Calculated properties

[HSE06 on r²SCAN geometries] amorphous indium-gallium oxide (3:1 In:Ga), O atom (bonded to 3 In and 1 Ga; 3.43 Å from the defect) at interstitial H (charge -1; as a hydroxyl; nearest metals In at 2.5 Å, In at 2.5 Å, In at 2.8 Å, In at 3.0 Å and In at 3.3 Å) (remark: such values missed their lab check; a learned potential made the glass; it may ionize in a larger cell; metals trap two of the electrons, and in HSE06 such forms are almost never as stable as charge +1; includes a lasting rearrangement of the glass): ¹⁷O quadrupole coupling constant (C_Q) = -3.18 MHz
[HSE06 on r²SCAN geometries] amorphous In-Zn oxide (In:Zn = 1:2), O atom (bonded to 1 In and 3 Zn; 3.45 Å from the defect) at an O vacancy (charge +2; the missing O was bonded to 3 Zn; nearest metals Zn at 2.1 Å, Zn at 2.2 Å, Zn at 2.8 Å, Zn at 2.8 Å and Zn at 3.2 Å) (remark: such values missed their lab check; a learned potential made the glass; the sign means little, as η is near 1): ¹⁷O quadrupole coupling constant (C_Q) = -1.56 MHz
[LAK on r²SCAN geometries] amorphous In-Ga-Zn-O (In:Ga:Zn = 3:2:1), O atom (bonded to 1 Ga and 2 Zn at 1.82 to 1.93 Å), quenched structure 4, no defects (remark: such values missed their lab check; a learned potential made the glass): ¹⁷O quadrupole coupling constant (C_Q) = -3.59 MHz
[HSE06 on r²SCAN geometries] low-density non-crystalline InGaZnO₄ (mass density 5.53 g/cm³), O atom (bonded to 1 In and 3 Zn; 3.05 Å from the defect) at two interstitial H from a split H2 (charge 0; as one H on metal and a hydroxyl; the metals nearest to either H are Zn at 1.7 Å, Zn at 1.7 Å, Zn at 2.3 Å, Ga at 2.4 Å and Ga at 2.6 Å) (remark: such values missed their lab check; a learned potential made the glass): ¹⁷O quadrupole coupling constant (C_Q) = 2.70 MHz
[HSE06 on r²SCAN geometries] amorphous In-Ga-Zn-O (In:Ga:Zn = 1:1:4), O atom (bonded to 1 In, 1 Ga and 1 Zn; 3.28 Å from the defect) at an O vacancy holding one H (charge -1; as H on metal; the missing O was bonded to 1 In and 3 Zn; nearest metals Zn at 1.7 Å, Zn at 1.9 Å, Zn at 2.0 Å, In at 2.4 Å and Zn at 3.6 Å) (remark: such values missed their lab check; a learned potential made the glass; it may ionize in a larger cell; metals trap two of the electrons, and in HSE06 such forms are almost never as stable as charge +1; includes a lasting rearrangement of the glass): ¹⁷O quadrupole coupling constant (C_Q) = 4.10 MHz
[HSE06 on r²SCAN geometries] amorphous indium-gallium oxide (1:1 In:Ga), O atom (bonded to 2 In and 1 Ga; 2.52 Å from the defect) at an O vacancy holding one H (charge -1; as H on metal; the missing O was bonded to 3 In and 1 Ga; nearest metals Ga at 1.9 Å, In at 2.4 Å, In at 2.6 Å, In at 2.7 Å and In at 3.1 Å) (remark: such values missed their lab check; a learned potential made the glass; it may ionize in a larger cell; metals trap two of the electrons, and in HSE06 such forms are almost never as stable as charge +1; includes a lasting rearrangement of the glass): ¹⁷O quadrupole coupling constant (C_Q) = 4.47 MHz
[HSE06 on r²SCAN geometries] amorphous In-Ga-Zn oxide (In:Ga:Zn = 2:1:1), O atom (bonded to 2 Ga and 1 Zn; to 2 Ga and 2 Zn without the defect; 2.37 Å from the defect) at an O vacancy holding one H (charge +1; as H on metal; the missing O was bonded to 1 In, 2 Ga and 1 Zn; nearest metals Ga at 1.8 Å, Zn at 1.8 Å, In at 2.2 Å, Ga at 2.9 Å and In at 3.7 Å) (remark: such values missed their lab check; a learned potential made the glass): ¹⁷O quadrupole coupling constant (C_Q) = 5.23 MHz
[LAK on r²SCAN geometries] amorphous In2O3, O atom (bonded to 3 In; 3.33 Å from the defect) at interstitial H (charge -1; as H on metal; nearest metals In at 1.9 Å, In at 2.8 Å, In at 2.8 Å, In at 3.1 Å and In at 3.5 Å) (remark: such values missed their lab check; a learned potential made the glass; usually not the lowest form at this charge): ¹⁷O quadrupole coupling constant (C_Q) = 3.95 MHz